DFT results

* α-AlF3(01-12) at its sixfold site, reaction Al(NMe2)2* + F* → Al vacancy + AlF(NMe2)2(g) at a top Al atom (originally bonded to 6 F), 1.92 nm² cell: ωB97M-V//r2SCAN+rVV10 (remark: not checked against measurements; a state may be metastable) ΔE<sub>des</sub> of the etch product 5.16 eV
* (111)-oriented bixbyite Y<sub>2</sub>O<sub>3</sub> with a clean surface, reaction Y(CH3COO)3* + 3 H* (on O) → Y vacancy holding 3 H + Y(CH3COO)3(g) at a top Y atom (originally bonded to 5 O), lateral cell area of 1.94 nm²: HSE06-D3(BJ)//r2SCAN+rVV10 (remark: not checked against measurements; a state may be metastable) ΔE<sub>des</sub> of the etch product 6.61 eV